Simulation summary

We ran r2SCAN meta-GGA on FeGe₄P₄ (P1) and found that its Bader partial charge averaged over Fe sites is 0.26 e, its Bader partial charge averaged over Ge sites is 0.54 e and its Bader partial charge averaged over P sites is -0.60 e.
When CSc₃Si (Pm3̄m) is calculated with r2SCAN meta-GGA, the Bader partial charge averaged over Sc sites is 1.54 e, the Bader partial charge averaged over Si sites is -2.28 e and the Bader partial charge averaged over C sites is -2.35 e.
When C₂HfSb₂Zr₃ (P3m1) is calculated with r2SCAN meta-GGA, the Bader partial charge averaged over Hf sites is 1.72 e, the Bader partial charge averaged over Zr sites is 1.64 e, the Bader partial charge averaged over C sites is -2.23 e and the Bader partial charge averaged over Sb sites is -1.10 e.
We ran r2SCAN meta-GGA on Li₂NiP₂ (P4/mbm) and found that its Bader partial charge averaged over Li sites is 0.87 e, its Bader partial charge averaged over Ni sites is -0.05 e and its Bader partial charge averaged over P sites is -0.85 e.
When Cr₂O₇Zn₂ (C2/c) is calculated with r²SCAN+U, the Bader partial charge averaged over Zn sites is 1.43 e, the Bader partial charge averaged over Cr sites is 2.14 e and the Bader partial charge averaged over O sites is -1.02 e.
We ran r²SCAN+rVV10 on Ag₂Te₃Zr (P2₁/m) and found that its Bader partial charge averaged over Ag sites is 0.00 e, its Bader partial charge averaged over Zr sites is 1.71 e and its Bader partial charge averaged over Te sites is -0.57 e.
When Sc4SiN3 (P63/mmc) is calculated with r2SCAN meta-GGA, the Bader partial charge averaged over Sc sites is 1.76 e, the Bader partial charge averaged over Si sites is -1.27 e and the Bader partial charge averaged over N sites is -1.92 e.
We ran r²SCAN+U on Ca₂O₆WY (C2/m) and found that its Bader partial charge averaged over Ca sites is 1.60 e, its Bader partial charge averaged over Y sites is 2.21 e, its Bader partial charge averaged over W sites is 2.88 e and its Bader partial charge averaged over O sites is -1.38 e.
When ZrMnIn5 (P4/mmm) is calculated with r2SCAN meta-GGA, the Bader partial charge averaged over Zr sites is 1.19 e, the Bader partial charge averaged over Mn sites is 0.27 e and the Bader partial charge averaged over In sites is -0.29 e.
We ran r2SCAN meta-GGA on Ca2RuO4 (Pbca) and found that its Bader partial charge averaged over Ca sites is 1.58 e, its Bader partial charge averaged over Ru sites is 1.80 e and its Bader partial charge averaged over O sites is -1.24 e.
We ran r²SCAN+rVV10 on CsHoZnTe3 (Cmcm) and found that its Bader partial charge averaged over Cs sites is 0.78 e, its Bader partial charge averaged over Ho sites is 1.79 e, its Bader partial charge averaged over Zn sites is 0.53 e and its Bader partial charge averaged over Te sites is -1.04 e.
When C₁₂H₁₆NiS₈ (P1) is calculated with r²SCAN+rVV10, the Bader partial charge averaged over Ni sites is 0.56 e, the Bader partial charge averaged over C sites is -0.15 e, the Bader partial charge averaged over H sites is 0.04 e and the Bader partial charge averaged over S sites is 0.07 e.
We ran r²SCAN+rVV10 on BiBr₆Li₃ (C2) and found that its Bader partial charge averaged over Li sites is 0.91 e, its Bader partial charge averaged over Bi sites is 1.52 e and its Bader partial charge averaged over Br sites is -0.71 e.
We ran r²SCAN+rVV10 on Ce₂Cs₂Se₆Sn (C2/m) and found that its Bader partial charge averaged over Cs sites is 0.80 e, its Bader partial charge averaged over Ce sites is 1.84 e, its Bader partial charge averaged over Sn sites is 0.99 e and its Bader partial charge averaged over Se sites is -1.05 e.
We ran r²SCAN+rVV10 on MnTe₃U (Cmcm) and found that its Bader partial charge averaged over Mn sites is 0.99 e, its Bader partial charge averaged over U sites is 1.70 e and its Bader partial charge averaged over Te sites is -0.90 e.
When CdRuO4 (P2/c) is calculated with r2SCAN meta-GGA, the Bader partial charge averaged over Cd sites is 1.42 e, the Bader partial charge averaged over Ru sites is 2.25 e and the Bader partial charge averaged over O sites is -0.92 e.